Within r²SCAN+U, CsAlVO(PO₄)₂·H₂O (space group P2₁/c, no. 14) is found to have a cesium 5p occupation number per atom of 6.0, a normalized first moment of the occupied Cs 5p projected density of states about the VBM of -7.15 eV, an aluminum 3p occupation number per atom of 0.7, a normalized first moment of the occupied Al 3p projected density of states about the VBM of -6.60 eV, a vanadium 3d occupation number per atom of 3.0 and a normalized first moment of the occupied V 3d projected density of states about the VBM of -3.15 eV.

Within r2SCAN, MgAgAu₂Zn (space group P2₁/m, no. 11) is found to have an Ag 4d PDOS at EF (states/eV/Ag atom) of 0.034, an Au 5d PDOS at EF (states/eV/Au atom) of 0.050 and a Zn 3d PDOS at EF (states/eV/Zn atom) of 0.004.

CsK₂In₃Cl₆ (space group C2/m, no. 12) was studied in r²SCAN+rVV10, where its electron effective mass along b equals 0.53 m_e, its electron mass in a direction 19° away from the perpendicular to the b–c plane equals 0.56 m_e and its electron effective mass me* at 19° from c equals 0.86 m_e.

Within r²SCAN+U, BaFeF6 (space group I4/mmm) is found to have a Bader partial charge averaged over Ba sites of 1.79 e, a Bader partial charge averaged over Fe sites of 2.27 e and a Bader partial charge averaged over F sites of -0.68 e.

Within r2SCAN, LaIn₂Sn (space group P4/mmm, no. 123) is found to have an indium 5p occupation number per atom of 1.8, a centroid of the occupied In 5p PDOS (EF = 0) of -2.76 eV, a tin 5s occupation number per atom of 1.4, a centroid of the occupied Sn 5s PDOS (EF = 0) of -7.03 eV, a tin 5p occupation number per atom of 2.4 and a centroid of the occupied Sn 5p PDOS (EF = 0) of -2.44 eV.

BaCuN (space group P4₂/mmc, no. 131) was studied in r2SCAN, where its real relative permittivity (n² − k²) at 633 nm equals 8.1 and its imaginary permittivity ε″ at 633 nm equals 6.2.

Ba2MgAgZn2 (space group Ibam) was studied in r2SCAN, where its N(EF) equals 0.71 per eV per atom.

Within r2SCAN, Sr₂NiN₂ (space group I4/mmm, no. 139) is found to have a separation of the two highest valence bands in the VBM spin channel of 0.17 eV.

Within r2SCAN, Rh₃PdGe₂ (space group Pmc2₁, no. 26) is found to have a real relative permittivity (n² − k²) at 633 nm of -2.1 and an imaginary permittivity ε″ at 633 nm of 21.

CsPaGeO5 (space group C2/c) was studied in r²SCAN shifted to the HSE06 gap + SOC, where its optical absorption edge at 1 μm⁻¹ (direct transitions only) equals 5.07 eV, its theoretical blueshift of the absorption onset from the bandgap equals 0.33 eV, its optical absorption edge at 10 μm⁻¹ (direct transitions only) equals 5.70 eV, its absorption coefficient at 589 nm from direct transitions equals 0.00 per μm and its ideal solar conversion efficiency of a 0.5 micron thick PV cell without phonon-assisted absorption equals 0.0 %.

ZrTaSi2As2 (space group P4mm) was studied in r2SCAN, where its Zr 4d PDOS at EF (states/eV/Zr atom) equals 0.41, its Ta 5d PDOS at EF (states/eV/Ta atom) equals 0.37, its Si 3p PDOS at EF (states/eV/Si atom) equals 0.11, its As 4s PDOS at EF (states/eV/As atom) equals 0.018 and its As 4p PDOS at EF (states/eV/As atom) equals 0.16.

Within r2SCAN, CrPt₂Cu (space group I4/mmm, no. 139) (remark: metallic, and in good metals electrons carry most of the heat) is found to have a Pugh ratio (K/G) of 2.24, a compressional wave velocity of 4.69 km s⁻¹, a shear-wave speed cs of 2.48 km s⁻¹, a Debye velocity of 2.77 km s⁻¹, a Debye temperature of 343 K and a theoretical minimum κL of 0.93 W m-1 K-1.

Within r²SCAN+rVV10, SrGa₂As₂ (space group R3̄m, no. 166) is found to have an average Bader volume of Sr of 19.2 Å³, an average Bader volume of Ga of 19.0 Å³ and an average Bader volume of As of 31.7 Å³.

BaPtH₆ (space group R3̄m, no. 166) was studied in r²SCAN shifted to the HSE06 gap, where its refractive index at 589 nm (E ⊥ c) equals 2.12 and its refractive index at 589 nm for light polarized along c equals 2.13.

Y₂PtAl (space group P2₁/m, no. 11) was studied in r2SCAN, where its imaginary dielectric function ε2 (interband only) at 3 eV equals 5.8 and its imaginary dielectric function ε2 (interband only) at 5 eV equals 7.2.

Zr5PdSb3 (space group P63/mcm) was studied in r2SCAN, where its bare conduction-electron plasma energy Ep equals 2.77 eV, its lowest unscreened intraband plasma energy over electric-field directions equals 1.91 eV, its lowest plasmon frequency equals 16.72 eV, its opaque-surface solar absorptance α_sol equals 46 %, its T_vis of a 10 nm film equals 28 % and its width of the photon-energy range with hyperbolic dispersion equals 0.00 eV.

CrMnRuSi (space group F4̄3m, no. 216) was studied in r2SCAN, where its Cr 3d PDOS at EF (states/eV/Cr atom) equals 0.68, its Mn 3d PDOS at EF (states/eV/Mn atom) equals 0.31, its Ru 4d PDOS at EF (states/eV/Ru atom) equals 0.79 and its Si 3p PDOS at EF (states/eV/Si atom) equals 0.12.

Within r2SCAN, ordered LaNi₂Sb₀.₅As₁.₅ (space group P4̄m2, no. 115) is found to have a real relative permittivity (n² − k²) at 633 nm of 3.4 and an imaginary permittivity ε″ at 633 nm of 15.

Within r2SCAN, DyAu2Al2 (space group P4/nmm) is found to have a (ρλ)_max (worst transport axis) of 18.5 ×10⁻¹⁶ Ω m².

ordered MnIn₀.₅Ga₀.₅O₃ (space group R3, no. 146) was studied in r²SCAN+U, where its band gap pressure coefficient equals -10.8 meV/GPa, its theoretical volumetric deformation potential of the energy gap equals 2.04 eV, its theoretical logarithmic volume derivative of the minimum direct bandgap equals 2.06 eV, its normalized volume derivative of the magnetic moment, (V/M)(dM/dV) equals 0.20 and its K equals 188 GPa.

FeTiV₄O₁₂ (space group C2, no. 5) was studied in r²SCAN+U, where its electron effective mass along [100] equals 2.8 m_e, its electron effective mass along b equals 4.5 m_e and its effective mass of electrons along the ab-plane normal equals 25 m_e.

CaLa₂RhO₆ (space group P2₁/c, no. 14) was studied in r2SCAN, where its NV (300 K) equals 5.5e+19 per cm³, its separation of the two highest valence bands in the VBM spin channel equals 0.08 eV and its energy offset to the valence-band maximum of the other spin channel equals 0.23 eV.

Within r²SCAN+rVV10 shifted to the HSE06 gap, Cs2AgMnS4 (space group Fddd) is found to have a refractive index na at 589 nm of 3.22, a refractive index along the b axis at 589 nm of 2.32 and a refractive index at 589 nm for light polarized along c of 2.63.

ErCoH₆ (space group R3̄m, no. 166) was studied in r2SCAN, where its energy separation between the two highest valence bands equals 0.00 eV.